DFT results

With transition-state theory on r²SCAN+rVV10, we obtain for hydridodimethylaluminium adsorbed on a full inhibitor layer of (dimethylamino)trimethylsilane (bound by SiMe3(NMe2) + H* → SiC3H9* + C2H7N; 2.8 per nm²), less one molecule per cell, on amorphous SiO2 with 4.1 OH per nm² (1.45 nm² cell) (remark: not checked against measurements; one patch of a glass that a learned potential made; the slab has a lower form; with estimated vibrations) an Arrhenius E_des for intact molecular desorption at 250 °C of 0.94 eV, a log10 of the pre-exponential factor for molecular desorption in s⁻¹ at 250 °C of 18.9, a 150 °C rate constant for desorption as the intact molecule, as log10(k/s⁻¹) of 7.7, a 250 °C rate constant for desorption as the intact molecule, as log10(k/s⁻¹) of 9.9 and a 350 °C rate constant for desorption as the intact molecule, as log10(k/s⁻¹) of 11.3.